{"formula": "Pt₃Ir", "sg": "P4/nmm", "case": "(100) facet, slab thickness = 4.1 Å", "xc": "PET-OMat-S (machine-learned potential)", "surface energy σ [J m-2]": 2.13}
{"formula": "GaIn₂Mg", "sg": "I-4m2", "case": "(110) facet, slab thickness = 8.8 Å", "xc": "optB88-vdW", "density of electronic states g(E) within roughly 0.2 eV on either side of the Fermi level [states/eV per atom]": 0.478}
{"formula": "Zr2TiSi2", "sg": "P4/mbm", "case": "V substituting for Ti, 1 in 6", "xc": "r²SCAN-L", "density of electronic states g(E) within roughly 0.4 eV on either side of the Fermi level [states/eV per atom]": 0.820}
{"formula": "Cu₅Co₂", "sg": "C2/m", "case": "(100) facet, slab thickness = 4.1 Å", "xc": "PBEsol+DMFT", "largest paramagnetic-state d-shell local moment at long times [μB]": 1.263, "highest instantaneous on-site magnetic moment of the d electrons [μB]": 1.722, "quasi-particle mass in units of the bare band mass": 3.680}
{"formula": "γ-zirconium monohydride", "case": "(101) facet, slab thickness = 10.8 Å", "xc": "WC", "density of electronic states g(E) within roughly 0.2 eV on either side of the Fermi level [states/eV per atom]": 0.781}
{"formula": "Rh₈Cr", "sg": "I4/mmm", "xc": "PBEsol", "average volume per atom [Å³/atom]": 13.3}
{"formula": "corundum-type In2O3", "sg": "R-3c", "case": "Au substituting for In, 3.57% Au", "xc": "N12", "theoretical HOMO-LUMO energy gap ΔEHL [eV]": 0.339}
{"formula": "W8Cr", "sg": "I4/mmm", "case": "neutral W vacancy (14-fold site), 27-atom cell", "xc": "HSE06", "density of electronic states g(E) within roughly 0.4 eV on either side of the Fermi level [states/eV per atom]": 0.417}
{"formula": "PdCo", "sg": "P3m1", "case": "Li substituting for Pd (site 3 of 6), 5.56% Li doping", "xc": "PBEsol", "cell length a [Å]": 2.632, "unit-cell parameter c [Å]": 25.26, "average of the 12 shortest interatomic distances from the doping site [Å]": 2.696, "atomic volume change ΔΩ/Ω0 [%]": -0.682}
{"formula": "Al₄Cu₃", "sg": "R-3m", "case": "(11-20) facet, slab thickness = 4.2 Å", "xc": "optB88-vdW", "work function [eV]": 4.28}
{"formula": "hcp Co", "sg": "P63/mmc", "case": "Ir substituting for Co, 1 in 36", "xc": "r²SCAN+rVV10", "ΔE_sub [eV]": 0.01}
{"formula": "MnScCsBr₆", "sg": "P312", "case": "(11-20) facet, slab thickness = 10.2 Å", "xc": "r²SCAN+rVV10", "largest local magnetic moment (spin contribution) [μB]": 4.609}
{"formula": "NiAs-type vanadium monosulfide", "xc": "PBEsol+DMFT", "theoretical band gap [eV]": 0.00}
{"formula": "L10 IrV", "case": "Mo substituting for Ir, 1/16 substitution", "xc": "SG4", "density of electronic states g(E) within roughly 0.4 eV on either side of the Fermi level [states/eV per atom]": 1.008}
{"formula": "Ga₄Pt₁₃Y₆", "sg": "Im-3m", "case": "Au substituting for Pt (next to 6 Y), 1/26 substitution", "xc": "PBEsol", "ΔE_sub [eV]": 0.92}
{"formula": "MAX-phase niobium gallium carbide", "case": "Cd substituting for Ga, 1/8 substitution", "xc": "vdW-DF-cx", "density of electronic states g(E) within roughly 0.4 eV on either side of the Fermi level [states/eV per atom]": 0.411}